Li4CoO4 in Cmcm | r²SCAN | D$_{calc}$: 2.89 g/cc | energy above the convex hull of competing phases: 54 meV atom⁻¹ | energy of cohesion: 4.26 eV per atom
LiCaN in Pnma | r²SCAN | shear modulus G: 43 GPa | elastic modulus: 109 GPa
NaMgAs in F-43m | r²SCAN | heat of formation: -0.71 eV per atom
CaMn(CO$_3$)$_2$ in R$\bar{3}$ | r2SCAN+U | heat of formation: -2.19 eV per atom